## palladium(II) selenide (P42/mmc, #131), (101) slab, film 6.3 angstroms in thickness
DFT (PBEsol) results
remark: doubtful: this method may have relaxed the cell to another structure than the given one
density of states within about 0.2 eV of the Fermi energy: 0.575 states/eV per atom

## Pb2STe (C2/m, #12), (001) slab, film 7.2 angstroms in thickness
DFT-LDA results
electron affinity: 4.21 eV

## Ti5RhPd4 (P4/mmm), W substituting for Ti (site 3 of 3), 1 in 20
r2SCAN meta-GGA results
cell parameter a: 2.827 angstrom
c: 19.01 angstrom
average bond length at the dopant site (12 nearest neighbors): 2.778 angstrom
change in average atomic volume: -0.256 %

## MgPb3S4 (R-3m), (10-10) surface, 5.8 Å film
DFT-LDA results
E_vac − E_VBM: 4.86 eV

## HfTiS2Se2, Ta_{Hf} in a sheet, 1 of 6 replaced
HSE06 hybrid DFT results
remark: doubtful: a missing or small moment may come from starting with too little spin, or none
calculated largest gap near EF: 0.754 eV
calculated energy gap between occupied and unoccupied states: 0.000 eV

## LaCu2InO4 (P-3m1, #164)
BLYP+D3 results
remark: doubtful: it includes the strain energy of another functional's geometry
heat of formation: -1.72 eV per atom

## Ca2HfIr3 (P63/mmc), (10-10) surface, 9.8 Å film
r2SCAN meta-GGA results
surface formation energy: 1.45 J m-2

## KTlAu2Te2 (P-3m1, #164)
PET-MAD-S 1.6 (machine-learned potential) results
Voigt–Reuss–Hill shear modulus: 14.63 GPa
E_Hill: 38.09 GPa
C11: 78.05 GPa
C12: 47.24 GPa
C13: 15.34 GPa
C33: 29.27 GPa